Formula & Space group & System & Functional & Remark & Heat of solution of germanium (references: bulk Ge and bulk Al) [eV] \\
\hline
cubic rhodium aluminide & Pm-3m, no. 221 & point defect Ge_Al & r²SCAN & not checked against measurements & 1.98 \\